DFT results

PBE gives Ge(Si) in quartz (O2Si) [P3_121] (1 of 9 replaced) a lattice parameter a of 5.030 Å, a c of 5.530 Å, an average bond length at the dopant site (4 nearest neighbors) of 1.747 Å and a lattice volume change on a per-atom basis of 0.867 %. PBE predicts that SnGe2SeTe2 [P3m1] has a volume per atom of 28.1 Å3/atom. LDA gives the (11-20) surface of SnGeSSe [R3m] (4.0 Å film) (remark: doubtful: it includes the strain energy of another functional's geometry) a surface energy σ of 0.34 J/m2. PBEsol gives the (100) surface of NiSi [Pmmn] (7.4 Å film) a calculated bandgap energy of 0.00 eV. Measurements on bulk NiSi (Pnma) find a band gap of 0 eV (metallic, no gap). PBE+D3(BJ) predicts that V2SeTe3 [P3m1] has an average DOS within approximately ±0.4 eV of the Fermi level of 0.582 states/eV per atom, a spin polarization near the Fermi level of -20.48 % and a largest atomic spin magnetic moment of 0.835 μ_B. rev-vdW-DF2 gives a freestanding sheet of rhombohedral BiGeSbTe4 [R3m] (N = 2 layers) (remark: doubtful) a work function of 5.37 eV. PET-OMAD-S (machine-learned potential) gives a (11-20)-oriented rhombohedral CIn2N surface [R-3m] (t_film = 10.0 Å) a surface energy σ of 1.34 J/m2. revTPSS predicts that monoclinic CHf2N [C2] has an average DOS within approximately ±0.4 eV of the Fermi level of 0.216 states/eV per atom. PBE gives a (10-10)-oriented rhombohedral AgAu surface [R-3m] (t_film = 4.2 Å) a surface energy σ of 0.79 J/m2. PBEsol predicts that a (010)-oriented orthorhombic TiW surface [Cmmm] (t_film = 9.0 Å) has a work function of 4.75 eV. PBE gives a (010)-oriented orthorhombic Nb2O5 surface [Pmmn] (t_film = 12.9 Å) a calculated bandgap energy of 1.16 eV. In experiments on bulk Nb2O5 (amorphous), the band gap is 3.4 eV. PBE+rVV10L gives a freestanding sheet of 2H-Te2W [P6_3/mmc] (1L) an EA of 3.60 eV.